Calculated properties

Crystal; Case; Theory; Remark; Coating-induced spin moment change of the ferromagnetic slab [μB per molecule]
pristine (111) facet of Ni; ordered monolayer of the alkyne C14H26 (R-C≡CH → RCC* + ½ H2, R = dodecyl), 5.5 molecules per square nanometre, with 2 in the computational cell; BEEF-vdW on rev-vdW-DF2 geometries; "not checked against measurements; uncertain by about 0.2 μB"; -1.0